Calculated properties

C12H24N2S2 [#2]
functional: HSE06+D3
electron effective mass: 3.20 m_e

Sc6CoNi [#47]
functional: DFT-r2SCAN
remark: doubtful
magnetic moment: 0.56 μB/atom

In2Ga2S5Se [#5]
functional: PET-OMat-S+D3(BJ) (machine-learned potential)
bulk modulus: 79 GPa

In5PAs4 [#44], (100) biaxial strain, ε = +1.5%
functional: vdW-DF-cx
volume: 28.9 Å³/atom

MgCd3Se2Te2 [Cmmm]
functional: BEEF-vdW
volume: 26.6 Å³/atom

RbPbRhF6 [#216]
functional: DFT-PBEsol
remark: doubtful
hole mass (harmonic mean over directions): 5.161 m_e

Cu2In5 [#12]
functional: DFT (LDA)
remark: doubtful: it includes the strain energy of another functional's geometry
formation energy: 0.12 eV/atom

potassium hexafluorobromate (KBrF6) [#166]
functional: DFT-HSE06
remark: doubtful
electron effective mass: 2.84 m_e

Ba3RhC3N3 [#176], pressure: 4 GPa
functional: DFT-PBEsol
volume: 19.6 Å³/atom

AuGe4 [#68]
functional: mBEEF
density of states within about 0.2 eV of the Fermi level: 0.377 states/eV per atom

K2Rb2TeSe [Imma]
functional: DFT-PBEsol
calculated band gap: 1.95 eV

CdCoC4N4Se4 [#82]
functional: MACE-MPA-0 (machine-learned potential)
remark: doubtful: it relaxed to a cell whose proportions differ from the given one's by over 8%
formation energy: 0.18 eV/atom

Na2I3Br [#12]
functional: TASK
remark: doubtful
hole mass (harmonic mean over directions): 1.603 m_e

C16H22Br6F2P2Sn [#2]
functional: HSE06+D3(BJ)
calculated band gap: 2.57 eV

YCu2GeP [#107]
functional: DFT-PBEsol
volume: 15.6 Å³/atom

ScSiSe3 [#162]
functional: rVV10
elastic constant C33: 37.06 GPa
elastic constant C44: 8.38 GPa
Poisson's ratio (Hill average): 0.260

Ta3Cu4 [I4/mmm]
functional: MACE-MPA-0 (machine-learned potential)
shear modulus (Hill average): 47.13 GPa
Young's modulus (Hill average): 128.8 GPa
elastic constant C11: 220.9 GPa
elastic constant C12: 128.3 GPa
elastic constant C13: 137.2 GPa
elastic constant C33: 202.2 GPa

Nb7W6O30 [P3]
functional: DFT-r2SCAN
volume: 13.1 Å³/atom

Ba3Pb4 [#71]
functional: MACE-MPA-0 (machine-learned potential)
remark: without LO-TO splitting
highest zone-center phonon: 109 cm-1

Al3MoC4 [#166], with the lattice vectors of Ti3MoC4
functional: vdW-DF-cx
density of states within about 0.2 eV of the Fermi level: 0.404 states/eV per atom

MgFe3O4 [Pm-3m], spins up-up-down
functional: SCAN+rVV10
density of states within about 0.2 eV of the Fermi level: 0.391 states/eV per atom
spin polarisation near the Fermi level: -81.23 %
largest spin moment on one atom: 3.637 μB
energy relative to the parallel start: 114.6 meV per Fe atom

IrMn3Ag2 [#6]
functional: DFT-r2SCAN
magnetic moment: 0.66 μB/atom

AgMnSi [#129]
functional: DFT-PBEsol
magnetic moment: 0.66 μB/atom

TiNbRu2Co2 [Imm2], +2.25% biaxial strain in the (010) plane, other dimensions held
functional: DFT-PBEsol
calculated band gap: 0.00 eV